DFT results

| formula | space group | functional | remark | calculated G0W0+BSE optical gap [eV] |
|---|---|---|---|---|
| CaBe(CO3)2 | #5 | G0W0 with the Bethe-Salpeter equation (from r²SCAN) | estimated for the indirect exciton, with the direct one at 7.01 eV | 6.84 |